Calculated properties

Experiment gives Ag (Fm-3m) a mean surface energy of 1.13 J/m² (solid-vapor interface). vdW-DF gives the (001) surface of metallic silver in #225 (6.1-Å-thick slab) a γ_surf of 0.86 J m⁻².
DFT (r2SCAN) predicts that the (110) surface of cubic aluminium arsenide (10.0-Å-thick slab) has a γ_surf of 0.86 J m⁻².
RPBE predicts that the (001) surface of rutile VO2 in P42/mnm (4.3 Å film) has a γ_surf of 1.28 J m⁻².
DFT-PBE predicts that the (001) surface of orthorhombic platinum monosilicide in #62 (5.9-Å-thick slab) (remark: doubtful: it includes the strain energy of another functional's geometry) has a γ_surf of 1.58 J m⁻².
DFT-PBEsol predicts that the (001) surface of scheelite-type hafnium germanate (10.4-Å-thick slab) has a γ_surf of 1.14 J m⁻².
PET-MAD-S 1.6+D3(BJ) (machine-learned potential) gives the (100) surface of In2GaAs3 in Imm2 (6.3 Å film) a γ_surf of 0.76 J m⁻².
PET-OMat-S (machine-learned potential) predicts that the (100) surface of GeSiN2O in P21 (9.7 Å film) has a γ_surf of 1.67 J m⁻².
PET-OMAD-S (machine-learned potential) gives the (100) surface of LaCo2GeSi in I4mm (4.0 Å film) a γ_surf of 1.57 J m⁻².
MACE-MPA-0+D3(BJ) (machine-learned potential) predicts that the (110) surface of YbH2 in Pnma (8.9 Å film) has a γ_surf of 1.34 J m⁻².
DFT-PBEsol predicts that the (001) surface of rock-salt LuS in Fm-3m (21.2 Å film) has a γ_surf of 0.70 J m⁻².
PET-MAD-S 1.6 (machine-learned potential) predicts that the (100) surface of AgCuAu2Sn2 in Immm (6.1 Å film) has a γ_surf of 0.80 J m⁻².
DFT-PBE predicts that the (010) surface of dicopper tin trisulfide in #9 (16.9-Å-thick slab) (remark: doubtful: it includes the strain energy of another functional's geometry) has a γ_surf of 0.40 J m⁻².